Computed values

At the r2SCAN shifted to the HSE06 gap level, ScLa2SbO7 (Imma) shows a long-wavelength limit of the optical refractive index n_∞ of 1.99, an ε_inf of 3.94, a n at 589 nm of 2.02, a birefringence Δn at long wavelengths of 0.014, an optical birefringence at 589 nm of 0.016 and a V-number of 39.
At the r2SCAN+rVV10 shifted to the HSE06 gap level, CdHgS2 (R-3m) shows a long-wavelength limit of the optical refractive index n_∞ of 2.45, an ε_inf of 6.03, a n at 589 nm of 2.66, a birefringence Δn at long wavelengths of 0.676, an optical birefringence at 589 nm of 0.798 and an absorption threshold for vertical transitions at α = 1 μm⁻¹ of 2.47 eV.
According to r2SCAN+U+rVV10 shifted to the HSE06 gap, MnCeNa2Cl8 (P2/m) has a long-wavelength limit of the optical refractive index n_∞ of 1.88, an ε_inf of 3.52, a n at 589 nm of 1.80, a birefringence Δn at long wavelengths of 0.201, an optical birefringence at 589 nm of 0.335 and an absorption threshold for vertical transitions at α = 1 μm⁻¹ of 1.66 eV.
According to r2SCAN shifted to the HSE06 gap, CaPtV2O8 (P-3m1) has a long-wavelength limit of the optical refractive index n_∞ of 2.16, an ε_inf of 4.68, a n at 589 nm of 2.26, a birefringence Δn at long wavelengths of 0.008, an optical birefringence at 589 nm of 0.028 and a V-number of 15.
According to r2SCAN shifted to the HSE06 gap, TiCe2Ca3As6 (C2/m) has a long-wavelength limit of the optical refractive index n_∞ of 4.00, an ε_inf of 16.0, a n at 589 nm of 3.11, a birefringence Δn at long wavelengths of 0.553, an optical birefringence at 589 nm of 0.040 and an absorption threshold for vertical transitions at α = 1 μm⁻¹ of 1.16 eV.
According to r2SCAN+U shifted to the HSE06 gap, Na3FeO4 (P2/c) has a long-wavelength limit of the optical refractive index n_∞ of 2.34, an ε_inf of 5.47, a n at 589 nm of 2.70, a birefringence Δn at long wavelengths of 0.309, an optical birefringence at 589 nm of 0.538 and an absorption threshold for vertical transitions at α = 1 μm⁻¹ of 2.54 eV.
At the r2SCAN shifted to the HSE06 gap level, Al2AgNaS4 (I-42m) shows a long-wavelength limit of the optical refractive index n_∞ of 2.12, an ε_inf of 4.48, a n at 589 nm of 2.19, a birefringence Δn at long wavelengths of 0.068, an optical birefringence at 589 nm of 0.076 and a V-number of 20.
According to r2SCAN shifted to the HSE06 gap, TlCsSiF6 (P312) has a long-wavelength limit of the optical refractive index n_∞ of 1.48, an ε_inf of 2.19, a n at 589 nm of 1.50, a birefringence Δn at long wavelengths of 0.009, an optical birefringence at 589 nm of 0.007 and a V-number of 48.
According to r2SCAN+rVV10 shifted to the HSE06 gap, strontium disulfide (SrS2) (Immm) has a long-wavelength limit of the optical refractive index n_∞ of 2.12, an ε_inf of 4.48, a n at 589 nm of 2.20, a birefringence Δn at long wavelengths of 0.445, an optical birefringence at 589 nm of 0.507 and an absorption threshold for vertical transitions at α = 1 μm⁻¹ of 2.82 eV.
According to r2SCAN+rVV10 shifted to the HSE06 gap, AmFrBr6 (R-3m) has a long-wavelength limit of the optical refractive index n_∞ of 2.51, an ε_inf of 6.28, a n at 589 nm of 2.09, a birefringence Δn at long wavelengths of 0.075, an optical birefringence at 589 nm of 0.254 and an absorption threshold for vertical transitions at α = 1 μm⁻¹ of 0.93 eV.
At the r2SCAN+rVV10 shifted to the HSE06 gap level, Ag2BaSiTe2Se2 (C2) shows a long-wavelength limit of the optical refractive index n_∞ of 2.74, an ε_inf of 7.52, a n at 589 nm of 3.06, a birefringence Δn at long wavelengths of 0.223, an optical birefringence at 589 nm of 0.324 and an absorption threshold for vertical transitions at α = 1 μm⁻¹ of 2.00 eV.
At the r2SCAN+rVV10 shifted to the HSE06 gap level, C10H18Cl2O2 (P21) shows a long-wavelength limit of the optical refractive index n_∞ of 1.62, an ε_inf of 2.64, a n at 589 nm of 1.64, a birefringence Δn at long wavelengths of 0.045, an optical birefringence at 589 nm of 0.048 and a V-number of 67.
According to r2SCAN+U shifted to the HSE06 gap, NH5VSe2O7 (P21/m) has a long-wavelength limit of the optical refractive index n_∞ of 1.85, an ε_inf of 3.42, a n at 589 nm of 1.88, a birefringence Δn at long wavelengths of 0.122, an optical birefringence at 589 nm of 0.133 and a V-number of 37.
According to r2SCAN+U shifted to the HSE06 gap, Cd2MnPuO6 (R-3) has a long-wavelength limit of the optical refractive index n_∞ of 2.52, an ε_inf of 6.33, a n at 589 nm of 2.94, a birefringence Δn at long wavelengths of 0.036, an optical birefringence at 589 nm of 0.024 and an absorption threshold for vertical transitions at α = 1 μm⁻¹ of 2.49 eV.
At the r2SCAN+rVV10 shifted to the HSE06 gap level, Ba4PNI2 (P2/m) shows a long-wavelength limit of the optical refractive index n_∞ of 2.32, an ε_inf of 5.38, a n at 589 nm of 2.62, a birefringence Δn at long wavelengths of 0.029, an optical birefringence at 589 nm of 0.062 and an absorption threshold for vertical transitions at α = 1 μm⁻¹ of 1.98 eV.
At the r2SCAN shifted to the HSE06 gap level, Ag2KF4 (C2/c) shows a long-wavelength limit of the optical refractive index n_∞ of 1.94, an ε_inf of 3.75, a birefringence Δn at long wavelengths of 0.412, an optical birefringence at 589 nm of 0.582, an absorption threshold for vertical transitions at α = 1 μm⁻¹ of 1.72 eV and a theoretical excess of the optical onset over the energy gap of 0.01 eV.
At the r2SCAN+rVV10 shifted to the HSE06 gap level, C10H17N5O5 (P21) shows a long-wavelength limit of the optical refractive index n_∞ of 1.64, an ε_inf of 2.68, a n at 589 nm of 1.66, a birefringence Δn at long wavelengths of 0.045, an optical birefringence at 589 nm of 0.048 and a V-number of 44.
At the r2SCAN shifted to the HSE06 gap level, NbNdNaKO5 (P4/nmm) shows a long-wavelength limit of the optical refractive index n_∞ of 1.87, an ε_inf of 3.49, a n at 589 nm of 1.90, a birefringence Δn at long wavelengths of 0.012, an optical birefringence at 589 nm of 0.015 and a V-number of 38.
At the r2SCAN+rVV10 shifted to the HSE06 gap level, LaCeH2Cl4 (P-6m2) shows a long-wavelength limit of the optical refractive index n_∞ of 1.79, an ε_inf of 3.19, a n at 589 nm of 1.81, a birefringence Δn at long wavelengths of 0.105, an optical birefringence at 589 nm of 0.113 and a V-number of 53.
At the r2SCAN shifted to the HSE06 gap + spin-orbit coupling level, InBiSr2S5 (Cmc21) shows a long-wavelength limit of the optical refractive index n_∞ of 2.62, an ε_inf of 6.86, a n at 589 nm of 2.90, a birefringence Δn at long wavelengths of 0.109, an optical birefringence at 589 nm of 0.193 and an absorption threshold for vertical transitions at α = 1 μm⁻¹ of 2.53 eV.
According to r2SCAN+rVV10 shifted to the HSE06 gap, ScCuRbBr6 (P1) has a long-wavelength limit of the optical refractive index n_∞ of 1.96, an ε_inf of 3.84, a n at 589 nm of 2.54, a birefringence Δn at long wavelengths of 0.161, an optical birefringence at 589 nm of 0.837 and an absorption threshold for vertical transitions at α = 1 μm⁻¹ of 2.10 eV.
According to r2SCAN+rVV10 shifted to the HSE06 gap, Ra2PCl (R-3m) has a long-wavelength limit of the optical refractive index n_∞ of 2.30, an ε_inf of 5.28, a n at 589 nm of 2.65, a birefringence Δn at long wavelengths of 0.016, an optical birefringence at 589 nm of 0.099 and an absorption threshold for vertical transitions at α = 1 μm⁻¹ of 1.90 eV.
According to r2SCAN shifted to the HSE06 gap + spin-orbit coupling, YScI6 (C2) has a long-wavelength limit of the optical refractive index n_∞ of 2.14, an ε_inf of 4.60, a n at 589 nm of 2.27, a birefringence Δn at long wavelengths of 0.050, an optical birefringence at 589 nm of 0.074 and a V-number of 10.
According to r2SCAN+U+rVV10 shifted to the HSE06 gap, Cs3K3MnCl8 (R-3m) has a long-wavelength limit of the optical refractive index n_∞ of 1.57, an ε_inf of 2.46, a n at 589 nm of 1.59, a birefringence Δn at long wavelengths of 0.010, an optical birefringence at 589 nm of 0.011 and a V-number of 47.